Computed values

multilayer MoS$_2$ with 4 layers in an AbA–CaC–BcB–CbC arrangement (stacking order: bottom → top, anions: uppercase) was studied in rev-vdW-DF2 with spin-orbit coupling (remark: not checked against measurements), where its average electrostatic potential at the atoms of layer 2 relative to those of layer 1 (layers numbered from the bottom) equals 71.3 mV, its average electrostatic potential at the atoms of layer 3 relative to those of layer 2 (layers numbered from the bottom) equals 61.6 mV and its average electrostatic potential at the atoms of layer 4 relative to those of layer 3 (layers numbered from the bottom) equals -9.0 mV.
a 5-layer stack of BN in Ab Bc Cb Bc Ca stacking (stacking order: bottom → top, anions: uppercase) was studied in rev-vdW-DF2 (remark: not checked against measurements), where its average electrostatic potential at the atoms of layer 2 relative to those of layer 1 (layers numbered from the bottom) equals 161.0 mV, its average electrostatic potential at the atoms of layer 3 relative to those of layer 2 (layers numbered from the bottom) equals 6.0 mV, its average electrostatic potential at the atoms of layer 4 relative to those of layer 3 (layers numbered from the bottom) equals 0.8 mV and its average electrostatic potential at the atoms of layer 5 relative to those of layer 4 (layers numbered from the bottom) equals 104.8 mV.
5-layer WS$_2$ with AbA BcB AbA CaC AcA stacking (stacking order: bottom → top, anions: uppercase) was studied in LDA (remark: not checked against measurements), where its average electrostatic potential at the atoms of layer 2 relative to those of layer 1 (layers numbered from the bottom) equals -65.6 mV, its average electrostatic potential at the atoms of layer 3 relative to those of layer 2 (layers numbered from the bottom) equals 77.6 mV, its average electrostatic potential at the atoms of layer 4 relative to those of layer 3 (layers numbered from the bottom) equals 77.9 mV and its average electrostatic potential at the atoms of layer 5 relative to those of layer 4 (layers numbered from the bottom) equals -12.2 mV.
Within optB86b-vdW, a 5-layer stack of WSe2 in AbA BaB AcA CaC AcA stacking (stacking order: bottom → top, anions: uppercase) (remark: not checked against measurements) is found to have an average electrostatic potential at the atoms of layer 2 relative to those of layer 1 (layers numbered from the bottom) of 8.2 mV, an average electrostatic potential at the atoms of layer 3 relative to those of layer 2 (layers numbered from the bottom) of -49.1 mV, an average electrostatic potential at the atoms of layer 4 relative to those of layer 3 (layers numbered from the bottom) of -1.0 mV and an average electrostatic potential at the atoms of layer 5 relative to those of layer 4 (layers numbered from the bottom) of -8.9 mV.
a van der Waals stack of 4 MoSe$_2$ monolayers in the order AbA, BcB, CaC, BcB (stacking order: bottom → top, anions: uppercase) was studied in rev-vdW-DF2 with spin-orbit coupling (remark: not checked against measurements), where its average electrostatic potential at the atoms of layer 2 relative to those of layer 1 (layers numbered from the bottom) equals -43.8 mV, its average electrostatic potential at the atoms of layer 3 relative to those of layer 2 (layers numbered from the bottom) equals -52.1 mV and its average electrostatic potential at the atoms of layer 4 relative to those of layer 3 (layers numbered from the bottom) equals 40.8 mV.
Within r2SCAN+rVV10, a stack of α-In2Se3 (fourfold side down), α-In2Se3 (fourfold side down) and α-In2Se3 (fourfold side up) (bottom to top) in AbBcA BcCaB CbAaC stacking (stacking order: bottom → top, anions: uppercase) (remark: not checked against measurements; rough, as the gap is nearly or fully closed) is found to have an average electrostatic potential at the atoms of layer 2 relative to those of layer 1 (layers numbered from the bottom) of -1141.4 mV, an areal density of electrons transferred upward from layer 1 to layer 2 of -4.96 ×10¹² cm⁻², an average electrostatic potential at the atoms of layer 3 relative to those of layer 2 (layers numbered from the bottom) of 56.8 mV and an areal density of electrons transferred upward from layer 2 to layer 3 of -1.67 ×10¹² cm⁻².
a 4-layer stack of H-MoTe2 in AbA CaC AbA BaB stacking (stacking order: bottom → top, anions: uppercase) was studied in optB86b-vdW (remark: not checked against measurements), where its average electrostatic potential at the atoms of layer 2 relative to those of layer 1 (layers numbered from the bottom) equals 60.4 mV, its average electrostatic potential at the atoms of layer 3 relative to those of layer 2 (layers numbered from the bottom) equals -51.4 mV and its average electrostatic potential at the atoms of layer 4 relative to those of layer 3 (layers numbered from the bottom) equals -10.6 mV.
a 4-layer stack of WSi2N4 in AbBcBbA BcCaCcB CaAbAaC AbBcBbA stacking (stacking order: bottom → top, anions: uppercase) was studied in rev-vdW-DF2 (remark: not checked against measurements), where its average electrostatic potential at the atoms of layer 2 relative to those of layer 1 (layers numbered from the bottom) equals 140.7 mV, its average electrostatic potential at the atoms of layer 3 relative to those of layer 2 (layers numbered from the bottom) equals 139.9 mV and its average electrostatic potential at the atoms of layer 4 relative to those of layer 3 (layers numbered from the bottom) equals 135.7 mV.
Within rev-vdW-DF2, a 4-layer stack of InSe in AbbA BccB CbbC BccB stacking (stacking order: bottom → top, anions: uppercase) (remark: not checked against measurements) is found to have an average electrostatic potential at the atoms of layer 2 relative to those of layer 1 (layers numbered from the bottom) of 9.2 mV, an average electrostatic potential at the atoms of layer 3 relative to those of layer 2 (layers numbered from the bottom) of -0.3 mV and an average electrostatic potential at the atoms of layer 4 relative to those of layer 3 (layers numbered from the bottom) of -18.9 mV.
a 3-layer stack of GaS in AbbA BccB AbbA stacking (stacking order: bottom → top, anions: uppercase) was studied in rev-vdW-DF2 (remark: not checked against measurements), where its average electrostatic potential at the atoms of layer 2 relative to those of layer 1 (layers numbered from the bottom) equals -9.6 mV and its average electrostatic potential at the atoms of layer 3 relative to those of layer 2 (layers numbered from the bottom) equals 9.6 mV.